With r²SCAN, we obtain for Ti3WMn2 (P4/mmm, no. 123) an unscreened free-carrier plasma energy ħω_p of 3.75 eV, a minimum unscreened ħω_p over polarizations of 1.58 eV, a lowest plasmon energy ħω_pl of 14.62 eV, a solar absorptance of an opaque sample of 41 %, a visible transmittance T_vis at a film thickness of 10 nm of 26 % and a spectral width of the indefinite-permittivity range of 0.00 eV.
Calculations on SnTeSe (C2/m, no. 12) with r²SCAN+rVV10 yield an elastic modulus c46 of -9.1 GPa.